Crystal	Space group	Theory	net spin moment [μB per atom]
AsCa2O12W2Y	I41/a	r2SCAN+rVV10	0.0
CNNbSc	R3m	DFT (r2SCAN)	0.0